Computed values

amorphous In-Ga-O with In:Ga = 1:5, O atom (bonded to 3 Ga; 2.48 Å from the defect) at an O vacancy holding one H (charge -1; as H on metal; the missing O was bonded to 1 In and 2 Ga; nearest metals Ga at 1.3 Å, Ga at 1.8 Å, In at 2.4 Å, Ga at 3.1 Å and Ga at 3.6 Å); r2SCAN (remark: not checked against measurements; a learned potential made the glass; the structure isn't a minimum in HSE06; it may ionize in a larger cell; metals trap two of the electrons, and in HSE06 such forms are almost never as stable as charge +1; without the cell's charged background, about 0.2 eV higher per unit of positive charge; with the core hole its sign may differ); O 1s XPS binding energy shift (initial-state approximation) referenced to the mean of all O sites in the defect-free film: 0.27 eV; defect-induced initial-state shift in the O 1s binding energy of the same atom: 0.00 eV
ZrO2 in the tetragonal P42/nmc phase with 6.25% tin substitution on the cation sublattice, Zr30Sn2O64 SQS supercell, one configuration, matched to the polar phase's (001) plane at 0% biaxial strain, own lowest-energy orientation; r²SCAN+rVV10; average Bader charge of Sn: 2.58 e; average Bader charge of Zr: 2.69 e; average Bader charge of O: -1.34 e
am-Al2O3 with a surface F concentration of 7.2 at./nm², F atom (bonded to C; one of 2 alike) of intact adsorbed CF2, coverage = 0.90/nm2; r²SCAN on r²SCAN+rVV10 geometries (remark: one small patch, and a learned potential made the glass; the surface is metastable, as it has a lower form; at best metastable, as a reacted form is lower); ground-state Bader charge of F: -0.64 e
(111)-oriented aluminum with 14.5 × 10¹⁴ chlorine atoms/cm² added to its bare surface, recoil ejection of AlCl from the surface, kick along the outward normal to the group fragment of 1 Al and 1 Cl as a whole with ligands that it shared with its neighbours, which has 8 Al-Al and 1 Cl-Al bonds to the surface and whose Al lies 5.68 Å below the highest atom, 0.83 nm² cell at 0 K, one trajectory after a recoil of 11.31 eV, the departing fragment being the kicked atoms with any ligands that hung on them, less any that have broken away; r²SCAN molecular dynamics; retarding force on the leaving fragment at 377.68 fs: 1.37 eV/Å; retarding force on the leaving fragment at 420.14 fs: -0.05 eV/Å; retarding force on the leaving fragment at 470.41 fs: -0.64 eV/Å
ZrN in Fm-3m, #225, Cd diffusion by exchange with a vacancy, N-site substitutional–vacancy pair, vacancy also on the N site; optB86b-vdW on r²SCAN geometries (remark: not checked against measurements; activation energies built on it missed their lab check); activation energy for migration in three dimensions: 3.43 eV; highest saddle-point energy for solute jumps, relative to the most stable solute–vacancy pair: 2.43 eV
NbN in P-6m2, #187, Pt diffusion by exchange with a vacancy, at a Nb lattice site with a paired Nb vacancy, rich limits bounded by the pure elements or by spontaneously forming vacancies, no competing compounds included; r2SCAN (remark: this method missed its lab check; diffusion in real samples may be far faster); activation energy of diffusion with equilibrium vacancies, Nb-rich: 5.81 eV; activation energy of diffusion with equilibrium vacancies, N-rich: 3.16 eV
gas-phase dissociation SbCl2(NEt2)⁺ → SbCl2⁺ + NEt2; ωB97M-V//ωB97X-D3(BJ) (remark: not checked against measurements; the ion is at best metastable); D(0 K): 2.74 eV
I-doped 2H-MoTe2 (P63/mmc) with 1% of Te sites substituted (2.6×10²⁰ cm⁻³), non-SOC calculation, bulk layered phase, ordered array of charge-neutral dopants, undoped lattice constants from r2SCAN+rVV10; LAK on r²SCAN+rVV10 geometries (remark: not checked against measurements); impurity scattering potential for electrons (rms matrix element times cell volume) at q = 0.71 Å⁻¹ and 0.00 eV from the conduction band edge: 28 eV Å³
reaction Ru(C6H6)(chd)* → Ru(cyclo[CCHCHCHCHCH])(chd)* + H* on Al/Ru-terminated RuAl(110), chd: 1,3-cyclohexadiene; r²SCAN+rVV10//rev-vdW-DF2 (remark: the same calculation in rev-vdW-DF2 missed its lab check; the slab's lower magnetic state isn't used); barrier height from the adsorbed reactant to the transition state: 0.20 eV; apparent activation energy relative to the gas-phase reactant: -1.07 eV
amorphous In-Zn-O with In:Zn = 2:1, In atom (bonded to 5 O; 2.88 Å from the defect) at an O vacancy holding two H (charge +2; as one H on metal and a hydroxyl; the missing O was bonded to 4 In; nearest metals In at 1.9 Å, In at 2.0 Å, In at 2.4 Å, In at 2.6 Å and In at 3.3 Å); r2SCAN (remark: such values missed their lab check, which had only other elements; a learned potential made the glass; includes a lasting rearrangement of the glass; the sign means little, as η is near 1); QCC C_Q for In-115: 101 MHz; quadrupolar asymmetry: 0.93
amorphous indium gallium zinc oxide with an atomic ratio of In:Ga:Zn = 10:1:1, O atom (of those within 4 Å) whose 1s level changes most at an O vacancy holding one H (charge -1; with two electrons trapped on metals); r²SCAN ΔSCF (remark: not checked against measurements; a learned potential made the glass; most sites may ionize in a larger cell; some sites aren't minima in HSE06; some sites include a lasting rearrangement of the glass; most sites are probably less stable than at charge +1); O 1s ΔBE spread (1σ over 23 sites): 0.35 eV
α-cristobalite SiO2(101) with 4.9 single silanols per nm², O atom (in CH5O3Si; bonded to 2 O) of the adsorbed product of the step O-SiH2Me* + O3 → O-SiHMe(OOOH)* (earlier: SiH3Me binds at O-H and loses H as H2), coverage 0.61 per nm²; HSE06 ΔSCF on r²SCAN+rVV10 geometries (remark: its lab check passed, but had no case like this; the product may have lower forms; less sure, as electrons probably drifted into a level that the hole pulls down); O 1s BE (vs. E_vac of the adsorbate-free surface, one-point calibration to experiment): 540.95 eV; O 1s chemical shift referenced to the substrate's own O 1s line: 3.00 eV